Computed values

* SrPtIn [Pnma, No. 62], V_Pt^0 center, Pt-rich conditions: r2SCAN unrelaxed formation energy 2.04 eV, change of net moment 0.0 μB